Calculated properties

With DFT-r2SCAN, we obtain for O3-ScNaO2 (no spin) a formation energy of -3.1 eV per atom.